Computed values

Compound  Case  Functional  Remark  Result
Cd-substituted InAlP2 (P-4m2, 6.25% of In atoms replaced, dopant density 6.8×10²⁰ cm⁻³)  ordered-alloy model without spin-orbit coupling, periodic arrangement of neutral dopant atoms, undoped bulk r2SCAN cell dimensions  LAK on r2SCAN geometries  not checked against measurements  energy shift of the top of the valence band on doping, with the cores of the host atoms lined up 0.097 eV; VBM spectral weight 93 %; projection of the VBM state onto Cd 3.5 %; doping-induced conduction band edge shift (aligned at the host cores) 0.060 eV; spectral weight retained by the conduction band edge 99 %; Cd contribution to the conduction band minimum 1.4 %
AlN (P63mc) at a doping level of 1.3×10²¹ cm⁻³ (2.78% substitution of N by Se)  neutral dopants repeated periodically, r2SCAN lattice constants of the undoped host, site symmetry m (C_s), SOC neglected  r2SCAN  not checked against measurements  energy shift of the top of the valence band on doping, with the cores of the host atoms lined up 0.035 eV; VBM spectral weight 88 %; projection of the VBM state onto Se 8.5 %; spin splitting at the top of the valence band (E_minority − E_majority) 0.012 eV